First-principles data

Calculations on MgMnS3 [Fddd] with r²SCAN+rVV10 yield a largest atom-resolved magnetic moment of 2.95 Bohr magnetons, a Js of 0.00 T and an energy of the lowest non-ferromagnetic order relative to the ferromagnetic state of -18.3 meV per magnetic atom.